Formula	Case	Theory	Substitutional energy [eV]
6R-tantalum disulphide	Au replacing Ta (Au(Ta)) (site 1 of 2), 1 out of 8	rVV10	4.30